| Crystal | Theory | Remark | Result |
|---|---|---|---|
| amorphous yttrium silicon titanium hafnium oxide (Si/(Y+Si+Ti+Hf) = 0.27, Ti/(Y+Si+Ti+Hf) = 0.12, Hf/(Y+Si+Ti+Hf) = 0.07) | r2SCAN with HSE06's shift | a learned potential made the glass | calculated Tauc gap energy E_T 4.95 eV; n (λ = 633 nm) 1.907 |
| amorphous Sb-Te-S (32 at.% Te and 19 at.% S, balance Sb) | r2SCAN with HSE06's shift | a learned potential made the glass; this method failed a lab check: Tauc gap, between like materials | calculated Tauc gap energy E_T 0.658 eV |
| amorphous Te-Ge-Se (14 at.% Ge and 8 at.% Se, balance Te) | r2SCAN with HSE06's shift | a learned potential made the glass; this method failed a lab check: Tauc gap, between like materials | calculated Tauc gap energy E_T 0.714 eV |
| amorphous titanium niobium oxide (Ti0.82Nb0.18O2.09) | r2SCAN with HSE06's shift | a learned potential made the glass | calculated Tauc gap energy E_T 3.93 eV; n (λ = 633 nm) 2.429 |
| amorphous SiZrON (35 at.% Si, 3.5 at.% Zr, 30.8 at.% O and 30.8 at.% N) | r2SCAN with HSE06's shift | a learned potential made the glass | calculated Tauc gap energy E_T 4.05 eV; n (λ = 633 nm) 1.831 |
| amorphous silicon sodium titanium oxide (Na/(Si+Na+Ti) = 0.31, Ti/(Si+Na+Ti) = 0.19) | r2SCAN with HSE06's shift | a learned potential made the glass | calculated Tauc gap energy E_T 4.66 eV; n (λ = 633 nm) 1.628 |
| amorphous boron magnesium silicon oxide (Mg/(B+Mg+Si) = 0.22, Si/(B+Mg+Si) = 0.18) | r2SCAN with HSE06's shift | a learned potential made the glass | calculated Tauc gap energy E_T 6.97 eV; n (λ = 633 nm) 1.509 |
| amorphous HZO (Hf:Zr = 81:19) | r2SCAN with HSE06's shift | a learned potential made the glass | calculated Tauc gap energy E_T 5.31 eV; n (λ = 633 nm) 2.110 |
| amorphous Te-Ge-Se (30 at.% Ge and 21 at.% Se, balance Te) | r2SCAN with HSE06's shift | a learned potential made the glass; this method failed a lab check: Tauc gap, between like materials | calculated Tauc gap energy E_T 0.797 eV |
| amorphous Ti-doped ZrO2 (18 cation % Ti) | r2SCAN with HSE06's shift | a learned potential made the glass | calculated Tauc gap energy E_T 4.44 eV; n (λ = 633 nm) 2.217 |
| amorphous Zr78Mg22 oxide | r2SCAN with HSE06's shift | a learned potential made the glass | calculated Tauc gap energy E_T 5.16 eV; n (λ = 633 nm) 2.118 |
| amorphous Sn57Zn22Si21 oxide | r2SCAN with HSE06's shift | a learned potential made the glass | calculated Tauc gap energy E_T 2.84 eV; n (λ = 633 nm) 1.907 |